[r²SCAN+rVV10] Nd3ScBi5 (P63/mcm): largest principal plasma frequency = 5.55 eV, ħω_p,max − ħω_p,min = 3.47 eV
[DFT-HSE06] MgSi12C12 (P3m1, trigonal): computed minimum direct energy gap = 3.93 eV, calculated density = 3.21 g/cm³, energy relative to competing phases = 22 meV/atom